First-principles data

Within DFT-LDA, the (1 1 0) surface plane of AuSn in Pm3̄m, No. 221 (12.3 Å thick film) is found to have a WF of 4.60 eV.

A substitutional Cl impurity at the S site (site 2 of 2) in a sheet of CuNiS₄ (1 in every 24 substituted) was studied in r²SCAN, where its WF equals 5.25 eV.

The (1 1 0) surface plane of Ir₄Sc₅Mg in P4/mmm, No. 123 (4.4 Å thick film) was studied in HISS, where its WF equals 3.66 eV.

Within r²SCAN, the (001) surface of Ti3MoC3 in Cmcm (4.3 Å film) is found to have a WF of 3.84 eV.